compound; case; theory; remark; result
low-density a-InGaZnO4 (ρ = 4.75 g/cm³); "H atom (neighbours Zn at 1.75 Å (which has 3 O), Zn at 1.76 Å (3 O), In at 2.33 Å (6 O); nearest O at 2.69 and 2.70 Å) at an O vacancy holding one H (charge 0; as H on metal; the missing O was bonded to 1 In and 3 Zn; nearest metals Zn at 1.8 Å, Zn at 1.9 Å, In at 2.1 Å, Zn at 2.3 Å and Zn at 3.4 Å)"; HSE06 on r²SCAN geometries; "a learned potential made the glass; this form is never the stable one in HSE06"; s-projected atomic spin population (PAW sphere) 0.002 electrons
amorphous Ga-Zn mixed oxide with a molar Ga-to-Zn ratio of 1:2; "H atom (neighbours Zn at 1.67 Å (which has 3 O), Zn at 1.68 Å (3 O); nearest O at 2.59 and 2.68 Å) at an O vacancy with one H 2.1 Å away (charge 0; as H on metal; the missing O was bonded to 1 Ga and 3 Zn; the metals nearest to the vacant site are Ga at 1.7 Å, Zn at 2.1 Å, Zn at 2.4 Å, Zn at 2.4 Å and Zn at 3.3 Å)"; LAK on r²SCAN geometries; "a learned potential made the glass; it may ionize in a larger cell; this form is never the stable one in HSE06"; s-projected atomic spin population (PAW sphere) 0.004 electrons
amorphous In-Ga-Zn oxide (In:Ga:Zn = 1:4:1); "O atom (neighbours Ga at 1.89 Å (which has 4 O), Ga at 2.00 Å (5 O), Ga at 2.01 Å (4 O), In at 2.43 Å (6 O); 2.69 Å from the defect) at an O vacancy holding one H (charge 0; as H on metal; the missing O was bonded to 2 Ga; nearest metals Ga at 1.7 Å, Ga at 2.1 Å, Ga at 2.7 Å, Zn at 2.8 Å and Zn at 3.1 Å)"; HSE06 on r²SCAN geometries; "a learned potential made the glass; it may ionize in a larger cell; this form is never the stable one in HSE06"; "s-projected atomic spin population (PAW sphere) 0.009 electrons; p spin population ρ_p inside the atom's PAW sphere 0.035 electrons"
amorphous indium gallium zinc oxide with an atomic ratio of In:Ga:Zn = 1:2:1; "In atom (neighbours O at 2.10, 2.15, 2.15, 2.18, 2.20 and 2.27 Å; nearest metal In at 3.17 Å; 4.59 Å from the defect) at an O vacancy holding one H (charge 0; as H on metal; the missing O was bonded to 1 In, 2 Ga and 1 Zn; nearest metals Ga at 1.8 Å, In at 1.9 Å, Zn at 2.6 Å, Ga at 2.6 Å and In at 3.6 Å)"; r²SCAN; "a learned potential made the glass; this form is never the stable one in HSE06"; "s-projected atomic spin population (PAW sphere) 0.003 electrons; p spin population ρ_p inside the atom's PAW sphere 0.002 electrons; d-orbital spin population in the atom's PAW sphere 0.001 electrons"
amorphous indium gallium zinc oxide with an atomic ratio of In:Ga:Zn = 2:3:1; "In atom (neighbours O at 2.07, 2.09, 2.09, 2.16 and 2.59 Å; nearest metal Ga at 3.04 Å; 1.97 Å from the defect) at an O vacancy (charge +1; the missing O was bonded to 1 In and 2 Ga; nearest metals Ga at 1.8 Å, In at 2.0 Å, Ga at 2.2 Å, Zn at 3.0 Å and In at 3.2 Å)"; HSE06 on r²SCAN geometries; "a learned potential made the glass; this form is never the stable one in HSE06"; "s-projected atomic spin population (PAW sphere) 0.031 electrons; p spin population ρ_p inside the atom's PAW sphere 0.036 electrons; d-orbital spin population in the atom's PAW sphere 0.016 electrons"